Simulation summary

With DD-PBE0 on HSE06 geometries, we obtain for Y at the Al position paired with the N self-interstitial (Y_Al–N_i) in 2H-aluminium nitride (charge +2, spin 1/2, about C1 symmetry, nucleus: Al with 4 N at 1.83 to 2.00 Å, 2.49 Å from the atom with the most spin) a quadrupole coupling eQVzz/h of ²⁷Al of 22.6 MHz and a net spin on the atom (in its Voronoi cell) of 0.018 electrons.
With DFT-PBEsol, we obtain for ZrSi2 (space group Cmcm) (C49 structure, axes c < a < b, in tension along [001], other stresses relaxed) (remark: not checked against measurements; in r2SCAN an instability sets in before the peak) an engineering tensile strain at the peak stress of 20 %.